Calculated properties

monoclinic Ge₅SiN₈ (space group Pm), +2.25% uniaxial strain along [010], other dimensions held by DFT (PBE) (remark: doubtful) -> E_strain 7.383 meV/atom
rhombohedral sodium niobate (space group R3m), -0.8% uniaxial strain along [0001] by DFT (PBEsol) -> E_strain 0.526 meV/atom, uniaxial stress σ (positive in tension) -1.343 GPa